Computed values

Crystal & Space group & Case & Functional & Shortest interatomic distance d(Ti–N) at the highest stress for pairs that were neighbours before straining [angstrom] & Maximum Ti–N bond length at peak stress (bonds as defined in the unstrained crystal) [angstrom] & Shortest interatomic distance d(Ti–P) at the highest stress for pairs that were neighbours before straining [angstrom] & Maximum Ti–P bond length at peak stress (bonds as defined in the unstrained crystal) [angstrom] \\
\hline
TiN (titanium nitride) & Fm$\bar{3}$m & ordered alloy formed by replacing 1 out of every 8 N atoms with P, neutral Ti8N7P cell of symmetry Fm-3m, in tension along [100], other stresses relaxed & r2SCAN meta-GGA & 1.97 & 2.50 & 2.27 & 2.67 \\